First-principles data

Crystal & Space group & System & Functional & Result \\
\hline
KTP-type KGeO(PO₄) & - & oxygen vacancy (V_{O}), crystallographic site 4a located at 0.23, 0.55, 0.69 & r2SCAN with HSE06 band edges & photoluminescence linewidth at room temperature for recombination of a valence-band hole with the defect in charge state 0 0.84 eV \\
Rb3Ac2BiS6 & C2/m & N on S's site, site 8j at 0.23 0.34 0.71 & r2SCAN+rVV10 with HSE06 band edges & transition level ε(+3/+2) measured from the VBM 0.57 eV; transition level ε(+3/+2) measured down from the CBM 3.19 eV; transition level ε(0/-1) measured from the VBM 0.93 eV; transition level ε(0/-1) measured down from the CBM 2.83 eV \\
La₂MgZn₄Ga₃ & #115 & (100) face, LaZn₂Ga₂ termination above LaMgZn₂Ga & r²SCAN & work function 3.9 eV \\
wurtzite ZnO & - & indium–sodium complex (In_{Zn}–Na_{Zn}) & HSE06 & defect magnetic moment μ in the q = 0 state 0 μ_B \\
Ni₂ZrAl & #225 & (100) face, a half-occupied layer of Ni termination above ZrAl & r²SCAN & outward relaxation of surface Ni atoms relative to the slab center -0.29 Å \\
CaAl2O4 & P21/m & Ca vacancy & r2SCAN with HSE06 band edges & ZPL (e⁻ capture at q = -1) 5.04 eV; Franck–Condon shift for electron capture at charge -1 1.27 eV; avg. phonon energy (e⁻ capture at q = -1) 72 meV; lower-bound estimate of the Huang–Rhys parameter S for electron trapping in charge state -1 17.7; classical barrier for nonradiative electron capture in the -1 charge state 2.80 eV; E_em (radiative e⁻ capture, initial charge -1) 3.77 eV \\
delafossite CuInO₂ & - & copper vacancy (V_{Cu}), under the most favorable growth conditions for the defect & r2SCAN with HSE06 band edges & formation energy with the Fermi level at midgap 1.36 eV \\
RhGa₃ & #136 & (111) face, a half-occupied layer of Ga termination above Ga & r²SCAN & mean tensile surface stress (τ_11 + τ_22)/2 2.2 N/m \\
Li₃SrMnN₃ & #148 & (101̄4) face, Li (out of LiN) termination above N (out of LiN) and Li, from the bulk band edges & HSE06 & E_vac − E_CBM 1.0 eV \\
Ba2Ge & Pnma & K on Ba's site, site 4c at 0.02 0.25 0.17 & r2SCAN with HSE06 band edges & transition level ε(0/-1) measured from the VBM 0.01 eV; transition level ε(0/-1) measured down from the CBM 0.31 eV \\
K2LiInAs2 & Cmce & K on Li's site, in the growth that favours it most & r2SCAN+rVV10 with HSE06 band edges & defect formation energy of the 0 charge state for E_F at the valence band edge 0.85 eV; defect formation energy of the -1 charge state for E_F at the valence band edge 2.89 eV \\
ordered SnTe₀.₂₅Se₀.₇₅ & #6 & (001) face, Te termination above 2 Sn and, on the other side, Se termination above 2 Sn & r2SCAN+rVV10 & mean E_surf 0.50 J/m^2; half the trace of the mean surface stress tensor (tensile positive) 1.1 N/m \\